Formula & System & Theory & Remark & Bond length O-Ga [Å] & Bond length O-In [Å] & Bond length O-Sn (to the adsorbate) [Å] \\
\hline
amorphous InGaZnO4 with 6.9 OH per nm² & surface O atom (bonded to Ga and In, and to Sn of the adsorbate; 0.4 Å below the adsorbate-free surface's top heavy atom) beside the adsorbed product of the step O-SnMe(NMe2)2* + H2O → O-SnMe(NMe2)(OH)* + HNMe2 (earlier: SnMe(NMe2)3 binds at O-H and loses NMe2 as HNMe2), coverage 0.86 per nm² & r2SCAN+rVV10 & one small patch, and a learned potential made the glass; the surface is metastable, as it has a lower form; the product may have lower forms & 1.97 & 2.07 & 2.06 \\